reaction Ni(iPr-amd)2(g) → Ni(s) + 2 CH3CH(CH3)NC(CH3)NC(CH3)CH3(g) + H2(g), iPr-amd: N,N'-diisopropylacetamidinate
functional: ωB97M-V with measured sublimation enthalpies
remark: this method missed its lab check
298 K reaction enthalpy: 0.58 eV

gas-phase dissociative electron attachment e⁻ + GeH3(NHtBu) → GeH3 + NHtBu⁻
functional: B2GP-PLYP-D3(BJ)//ωB97X-D3(BJ)
remark: not checked against measurements
0 K thermochemical threshold energy: 2.62 eV

S + Au system (two neutral atoms in free space), vs. Ecm, classical scattering on the repulsive part of V(r), lowest state found
functional: scalar-relativistic MP2
remark: not checked against measurements
momentum-transport cross section for collisions at 100 eV: 4.06 Å²
momentum-transport cross section for collisions at 300 eV: 2.60 Å²
momentum-transport cross section for collisions at 1000 eV: 1.42 Å²

Ru(0001), with a quarter layer of O in hcp hollows (2×2), reaction MoOCl4 → MoCl4* + O*, 1.01 nm² cell
functional: r²SCAN+rVV10
Mo–O separation at the saddle point for the bond that breaks: 2.62 Å
TS imaginary frequency (lower bound): 217 cm^-1

amorphous In-Ga oxide (In:Ga = 1:5), O atom (bonded to 1 In and 2 Ga at 1.85 to 2.11 Å) (the lower in coupling of 2 such), defect-free, quenched sample 2
functional: DFT (r2SCAN)
remark: such values missed their lab check; a learned potential made the glass
NQCC C_Q for ¹⁷O: 4.98 MHz
asymmetry parameter η of the electric field gradient tensor: 0.38

hydroxylated m-ZrO2(-111) with 4.5 bridging OH groups per nm², reaction O-H* + O-Hf(NEtMe)3* → (O)2Hf(NEtMe)2* + HNEtMe (later ligand exchange; following O-H* + Hf(NEtMe)4 → O-Hf(NEtMe)3* + HNEtMe; the grafted Hf is bonded to two O of the surface), slab model with a 1.33 nm² lateral cell
functional: rev-vdW-DF2//r²SCAN+rVV10
remark: not checked against measurements; other bonds change too
E_rxn to fully separated products: 1.21 eV
E_des of the gaseous product: 0.50 eV

Mn + Sr system (two neutral atoms in free space), most stable electronic state found
functional: scalar-relativistic r²SCAN
ΔE from the lowest to the next-lowest electronic configuration found at R = 2.4 Å: 0.12 eV
ΔE from the lowest to the next-lowest electronic configuration found at R = 2.6 Å: 0.27 eV
ΔE from the lowest to the next-lowest electronic configuration found at R = 2.8 Å: 0.38 eV
ΔE from the lowest to the next-lowest electronic configuration found at R = 3 Å: 0.26 eV

Ge (space group Fd-3m, cubic), interstitial nickel at a coherent (111) twin boundary, charge state 0, relative to its most stable bulk site
functional: PBEsol on rescaled r²SCAN geometries (VASP)
remark: not checked against measurements
E_seg (0.0 Å from the fault midplane, coordinated by 6 Ge): -0.165 eV

clean TiN(100), reaction Mo(NMe2)4 → C8H23MoN4* + H* (by C-H scission, on the surface's metal atoms; Mo(NMe2)4 = tetrakis(dimethylamido)molybdenum) at a full inhibitor layer of bis(dimethylamino)dimethylsilane (bound by SiMe2(NMe2)2 → SiC4H12N* + C2H6N*; 1.1 per nm²), cell footprint 1.78 nm², gas pressure set to 10 Pa
functional: transition-state theory on r²SCAN+rVV10
remark: not checked against measurements; assumes that the H is carried off; its electronic state is in doubt; other bonds change too; with estimated vibrations
log10 of the net rate per site in s⁻¹ at 150 °C, for this reaction in the absence of competing ones: -18.6
log10 of the net rate per site in s⁻¹ at 250 °C, for this reaction in the absence of competing ones: -16.3
log10 of the net rate per site in s⁻¹ at 350 °C, for this reaction in the absence of competing ones: -14.8

Mo(110) with half a monolayer of O adsorbed at three-fold hollows in a (2×1) pattern, C atom (in C9H17N2Zr; bonded to H, 2 C and Zr; one of 5 alike) of reacted ZrCp(NMe2)3 (split into C9H17N2Zr (on Mo and O) and C2H6N (on Mo)), adsorbed at a surface density of 0.89 × 10¹⁴ per cm²
functional: PBEsol ΔSCF on r²SCAN+rVV10 geometries
remark: not checked against measurements; other products may be lower
core-level C 1s binding-energy shift (relative to C bonded to H, 2 C and Zr in gaseous ZrCp(NMe2)3, after adding the adsorbate-free surface's work function): 0.19 eV

4H-SiC(0001), with one H on each top Si atom, reaction Si-H* + HfCl4 → Si-HfCl3* + HCl, 0.98 nm² cell
functional: rev-vdW-DF2//r²SCAN+rVV10
remark: r2SCAN+rVV10 missed its lab check on barriers; on the hexagonally stacked one of this polytype's two terraces
activation barrier from the adsorbed state: 2.72 eV
ETS relative to the separated reactants: 2.42 eV

diamond cubic Si, Mo interstitial, charge +1, spin 1/2, about C3v symmetry, nucleus: Si with 4 Si at 2.36 to 2.37 Å, 5.93 Å from the atom with the most spin, mean of 3 alike
functional: PBEsol on HSE06 geometries
remark: sensitive to the k-mesh
atomic spin population (Voronoi partitioning): 0.008 electrons

α-cristobalite SiO2(101) with 4.9 single silanols per nm², reaction O-H* + O-AlCl2* → (O)2AlCl* + HCl (later ligand exchange; following O-H* + AlCl3 → O-AlCl2* + HCl; the grafted Al is bonded to one O and one OH of the surface), 1.63 nm² cell
functional: ωB97M-V//r²SCAN+rVV10 with a CCSD(T) cluster correction
remark: not checked against measurements
E_rxn to fully separated products: 1.38 eV
ΔE_rxn (adsorbed products, before desorption): 1.21 eV
E_des of the gaseous product: 0.17 eV

AlN(0001) with every outermost Al atom capped, 75% by NH2 and 25% by NH3, reaction Mo(C6H6)2 → Mo(C6H6)* + C6H6, 1.00 nm² of surface per supercell
functional: rev-vdW-DF2//r²SCAN+rVV10
remark: not checked against measurements; a structure isn't fully relaxed; the polar slab has an unscreened field
ΔE_rxn (separated reactants → separated products): 0.94 eV

TaBr4 on N-terminated ε-TaN(10-11)
functional: rev-vdW-DF2
remark: this method missed its lab check; some starts fell apart, so it may be short-lived
surface binding energy of the adsorbate, Eb (negative if bound): -5.45 eV
formation energy E_f with respect to solid tantalum and gaseous HBr and H2: -7.77 eV

CH3CH2I/Co(0001) adsorption system
functional: detailed balance with unit sticking on rev-vdW-DF2
remark: this method missed its lab check on binding energies
log₁₀ of the desorption rate coefficient in s⁻¹ at 200 °C: 5.3
log₁₀ of the desorption rate coefficient in s⁻¹ at 300 °C: 7.2
log₁₀ of the desorption rate coefficient in s⁻¹ at 400 °C: 8.4

aqueous reaction between the OH⁻ anion and Si(OH)2F-H that breaks the Si–H bond, microsolvated by 3 extra waters, 1 mol/L etchant, associative route
functional: LC-ωPBE-D3(BJ)/SMD//B3LYP-D4
remark: this method missed its lab check
ΔG of the reactant complex vs. separated reactants (25 °C): -15.7 kJ/mol
Gibbs energy of activation Δ‡G for TS1 measured from the isolated reactants (formation of the Si-O bond, 25 °C): 31.3 kJ/mol
Gibbs energy change from the separated reactants to the first intermediate (adduct) at 25 °C: -14.2 kJ/mol
G(TS2) − G(separated reactants) for the Si–H bond-breaking step at 25 °C: 31.5 kJ/mol
ΔG(separated reactants → Int2) at 25 °C, with the bond cleaved and a new substituent on the central atom: 9.1 kJ/mol
G(product complex) − G(separated reactants) at 25 °C: -100.2 kJ/mol

quartz-type GeO2, B replacing Ge, charge +1, spin 1, about C1 symmetry, nucleus: B with 4 O at 1.38 to 1.56 Å, part of the defect, 1.56 Å from the atom with the most spin
functional: r²SCAN on HSE06 geometries
remark: a lower, rearranged state exists
CQ(¹¹B): -1.26 MHz
atomic spin population (Voronoi partitioning): -0.036 electrons

amorphous form of Ga2O3, Ga atom (bonded to 5 O at 1.84 to 2.01 Å), quenched, defect-free, sample ID 4
functional: HSE06 on r²SCAN geometries
remark: such values missed their lab check; a learned potential made the glass
gallium-71 quadrupolar coupling C_Q: -11.0 MHz

oxygen vacancy in 2:1:1 amorphous In-Ga-Zn oxide (In:Ga:Zn cation ratio), model 5 (171 atoms/cell)
functional: HSE06 (relaxed in HSE06) + transition-state theory with r²SCAN prefactors
remark: a learned potential made the glass; not checked against measurements
log10(D [cm²/s]) (q = +2, T = 100 °C): -21.4
log10(D [cm²/s]) (q = +2, T = 200 °C): -17.2
log10(D [cm²/s]) (q = +2, T = 300 °C): -14.5
log10(D [cm²/s]) (q = +2, T = 400 °C): -12.7

amorphous Ta2O5 with 4.7 OH per nm², carrying the product of O-H* + Ru(dmbd)(CO)3 → O-Ru(CO)3(dmbd·H)*, reaction Ru(CO)3(dmbd·H)* + H2 → RuH(CO)3(dmbd·H)* + H* (with that H on an atom that held the fragment), cell footprint 1.27 nm², gas pressure set to 10 Pa
functional: transition-state theory on HSE06-D3(BJ)//r²SCAN+rVV10
remark: not checked against measurements; a by-product's leaving isn't counted; a product has no bond to the surface, and might desorb; one patch of a glass that a learned potential made; other bonds change too; the precursor's own reaction is doubtful; the product can fall back, so it assumes a further step that takes 1 s; the saddle may be that of another motion; the slab has a lower form; with estimated vibrations
log10 of the net rate per site in s⁻¹ at 150 °C, for this reaction in the absence of competing ones: -8.5
log10 of the net rate per site in s⁻¹ at 250 °C, for this reaction in the absence of competing ones: -8.9
log10 of the net rate per site in s⁻¹ at 350 °C, for this reaction in the absence of competing ones: -9.3
log10 of the net rate per site in s⁻¹ at 450 °C, for this reaction in the absence of competing ones: -9.6

the aqueous conversion of [Mn(C2H6O7P2)(H2O)4] (octahedral, sextet, ligand bound by 2 phosphoryl O, protonated at alcohol O and phosphoryl O ×2) to [Mn(C2H6O7P2)(H2O)5] (octahedral, sextet, ligand bound by 1 phosphoryl O, protonated at alcohol O and phosphoryl O ×2), balanced by liquid water; ligand, in any protonation state: 1-hydroxyethane-1,1-diphosphonate
functional: LC-ωPBE-D3(BJ)/SMD//B3LYP-D4 with no outer waters
remark: not checked against measurements
standard Gibbs free energy change at 25 °C: 23.8 kJ/mol

reaction Nb(N(CH3)2)5(g) + 4 SiH3Cl(g) → NbSi2(s) + 5 CH3NCH2(g) + 2 SiCl2(g) + 17/2 H2(g)
functional: ωB97M-V with measured sublimation enthalpies and rev-vdW-DF2's formation energy of the solid
remark: this method missed its lab check
298 K reaction enthalpy: 5.86 eV

GaAl7N8 (space group Cm), Mo on Ga's site, an ordered alloy
functional: r²SCAN with HSE06 band edges
remark: less sure for a partly filled d or f shell; an unsure finite-size correction; the host's gap may be too narrow
triple donor level (+3/+2) above Ev: 1.18 eV
triple donor level (+3/+2) below Ec: 4.05 eV

gaseous RuF3(OH)⁺, doublet, cation of: trifluoro(hydroxo)ruthenium
functional: B2GP-PLYP-D3(BJ)//ωB97X-D3(BJ)
relative electronic energy of the quartet state (doublet = 0): 0.33 eV

hydroxylated h-La2O3(0001) with 10.0 OH nm⁻², N atom (in C4H12HfN2; bonded to 2 C and Hf; one of 2 alike) of the adsorbed product of the step O-H* + O-Hf(NMe2)3* → (O)2Hf(NMe2)2* + HNMe2 (earlier: Hf(NMe2)4 binds at O-H and loses NMe2 as HNMe2), adsorbed at a surface density of 0.83 × 10¹⁴ per cm²
functional: r²SCAN ΔSCF on r²SCAN+rVV10 geometries
remark: not checked against measurements; one of several forms of this termination; the surface is metastable, as it has a lower form; the product may have lower forms
initial-state term of ΔEB(N 1s), referenced to N coordinated to 2 C and Hf in the free Hf(NMe₂)₄ molecule: -1.31 eV

single gas-phase pair of neutral Te atoms, lowest-energy electronic solution found, vs. two non-interacting atoms
functional: scalar-relativistic r²SCAN
remark: not checked against measurements
interaction energy at a separation of 0.8 Å: 778.5 eV
interaction energy at a separation of 0.9 Å: 495.9 eV
interaction energy at a separation of 1 Å: 316.5 eV
interaction energy at a separation of 1.1 Å: 205.4 eV
interaction energy at a separation of 1.2 Å: 136.1 eV
interaction energy at a separation of 1.3 Å: 91.71 eV

single N-for-O substitution in an amorphous InGaZnO4 model obtained by cooling at 3 K ps⁻¹, on the oxygen site formerly bound to gallium at 1.88 Å, zinc at 2.02 and 2.10 Å and indium at 2.29 Å
functional: hybrid DFT (HSE06)
remark: a learned potential made the glass; not checked against measurements, and a related check on crystals missed; a single hole may be bound too weakly; one site in one model; includes a lasting rearrangement of the glass
donor ionization energy (+1/0): 0.21 eV
donor level (+1/0) above Ev: 2.37 eV

a shorted capacitor of polar (Pca21) Hf0.5Zr0.5O2 (001) between W(110) electrodes, 8 cation planes thick, ordered alloy, bcc W strained to fit the film, abrupt single-domain model, polarization counted from cubic fluorite, with Y in place of all the outermost cations and 1/2 O removed for each outermost cation at its top interface, at the top electrode
functional: PBEsol on r²SCAN+rVV10 geometries
remark: the same calculation in r2SCAN+rVV10 missed its lab check; includes any change in the interface's bonding
change in the interfacial barrier EC − EF on ferroelectric switching (P away from minus toward the electrode): 1.43 eV

elementary step Al(C2H5)3F* → Al(C2H5)2F* + C2H5* on IrAl(110) with mixed Al/Ir termination
functional: harmonic transition-state theory on r²SCAN+rVV10//rev-vdW-DF2
remark: the same calculation in rev-vdW-DF2 missed its lab check on barriers
log10 of the reverse reaction rate per site in s⁻¹ at unit coverages and 300 °C: 5.0

electron-impact ion-pair formation from gas-phase SiF3Br giving SiF3⁺ and Br⁻
functional: CCSD(T)//ωB97X-D3(BJ)
remark: not checked against measurements
0 K thermochemical threshold energy: 10.06 eV

TeO(OH)2⁺ formation from gas-phase TeO2(OH)2 (e⁻ + TeO2(OH)2 → TeO(OH)2⁺ + O + 2e⁻)
functional: PBE0-D3(BJ)//ωB97X-D3(BJ)
remark: not checked against measurements
0 K thermochemical threshold energy: 11.93 eV